Simulation summary

Q: What does r2SCAN meta-GGA give for barium cadmium gallium oxide (BaCdGa4O8) [Imm2]?
A: The net spin moment is 0.00 μB/atom.

Task: estimate the r2SCAN meta-GGA result for silver magnesium gallium selenide (AgMg2GaSe4) [I-42m].
Answer: net spin moment 0.00 μB/atom

Q: What does r2SCAN+rVV10 give for Mg3ZnSe4 [P-43m]?
A: The net spin moment is 0.00 μB/atom.

Q: What does r2SCAN meta-GGA give for PtSbSe [P213]?
A: The net spin moment is 0.00 μB/atom.

Q: What does r2SCAN+rVV10 give for BaMg2Bi2 [P-3m1]?
A: The net spin moment is 0.00 μB/atom.

Q: What does r2SCAN meta-GGA give for calcium ruthenium nitride (Ca4RuN4) [P-1]?
A: The net spin moment is 0.00 μB/atom.

Task: estimate the HSE06+D3 result for sodium tin phosphide (NaSnP) [P63mc].
Answer: net spin moment 0.00 μB/atom

Task: estimate the HSE06 hybrid DFT result for trigonal O2SY2.
Answer: net spin moment 0.00 μB/atom

Q: What does r2SCAN+U give for strontium calcium silicide (SrCaSi) [Pnma]?
A: The net spin moment is 0.00 μB/atom.

Q: What does r2SCAN+rVV10 give for strontium phosphide (SrP2) [P21/c]?
A: The net spin moment is 0.00 μB/atom.

Q: What does r2SCAN+rVV10 give for γ-In2Se3?
A: The net spin moment is 0.00 μB/atom.

Q: What does DFT (PBEsol) give for Sc6Se3Te [P21/m]?
A: The net spin moment is 0.00 μB/atom.

Task: estimate the r2SCAN meta-GGA result for ZnScGaO4 [P4122].
Answer: net spin moment 0.00 μB/atom

Q: What does r2SCAN meta-GGA give for CaIr2P2 [P3221]?
A: The net spin moment is 0.00 μB/atom.

Q: What does DFT (PBEsol) give for CNZr4 [Imma] (remark: the magnetic order is undecided)?
A: The net spin moment is 0.05 μB/atom.

Task: estimate the HSE06+D3 result for AgCuCdSiSe4 [I-4].
Answer: net spin moment 0.00 μB/atom